We ran r2SCAN with HSE06 band edges on a vacant F site in PbFCl-type NdSF (in the growth limit that most favours this defect) and found that its formation energy with Fermi level in mid gap is -0.39 eV.

We ran r2SCAN meta-GGA on the (11$\bar{2}$0) facet of LaMgPd (space group P$\bar{6}$2m, no. 189) (terminated by 2 Mg, with 3 Pd beneath) and found that its work function is 3.3 eV.

When a random alloy of Ba0.75Sr1.25SiO4 (space group Pnma) is calculated with r2SCAN meta-GGA, the formation energy is -3.3 eV per atom.

We ran r2SCAN meta-GGA on the (11$\bar{2}$1) facet of NdPtSn (space group P$\bar{6}$2m, no. 189) (PtSn-terminated, with Nd beneath) and found that its work function is 4.1 eV.

When GaIrO4 (space group I41md) is calculated with r2SCAN meta-GGA, the states at Fermi level with spin-orbit coupling is 0.24 per eV per atom.

When Al at the Ge position in ordered Ge$_{0.75}$Si$_{0.25}$O$_2$ (space group P3$_2$21, no. 154) (on the 3a site at (0.27, 0, 2/3)) is calculated with r2SCAN with HSE06 band edges (remark: further charges may be stable), the zero phonon line (electron capture at charge 0) is 3.56 eV, the relaxation energy (electron capture at charge 0) is 1.33 eV, the mean phonon energy (electron capture at charge 0) is 83 meV, the lower bound on the Huang Rhys factor (electron capture at charge 0) is 16.0, the classical barrier to nonradiative capture (electron capture at charge 0) is 0.94 eV and the emission peak if radiative (electron capture at charge 0) is 2.23 eV.

When the (101) surface of SrBr2 (space group Pnma) (ending in half a plane of Br over Sr) is calculated with r2SCAN+rVV10, the filled surface states above valence top is 0.17 eV and the tensile surface stress averaged over directions is 0.3 N/m.

We ran r2SCAN+U on the (01-1) surface of MgV4O10 (space group P-1) (ending in VO over O) and found that its outer atoms move out from slab middle (V) is -0.53 Å and its outer atoms move out from slab middle (O) is 0.14 Å.

We ran r2SCAN meta-GGA on the (100) facet of HfPdGe (space group P2$_1$/m, no. 11) (Hf-terminated, with Pd beneath) and found that its outer atoms move out from slab middle (Hf) is -0.31 Å.

We ran r2SCAN with HSE06 band edges on Mg on In's site in stannite CuZn2InS4 (space group I-42m) (remark: further charges may be stable) and found that its transition level above valence band (0/-1) is 0.36 eV and its transition level below conduction band (0/-1) is 1.68 eV.

We ran r2SCAN with HSE06 band edges on a vacant Ga site in CuMg$_2$GaS$_4$ (space group I$\bar{4}$2m, no. 121) and found that its unpaired electrons (charge +2) is 1, its unpaired electrons (charge +1) is 0.00, its unpaired electrons (charge 0) is 3, its unpaired electrons (charge -1) is 2, its unpaired electrons (charge -2) is 1 and its unpaired electrons (charge -3) is 0.00.

When the (101) facet of Sc$_6$Ga$_2$CO (space group P4/mmm, no. 123) (terminated by ScO (out of Sc$_2$O), with ScGa beneath) is calculated with r2SCAN meta-GGA, the work function is 3.0 eV.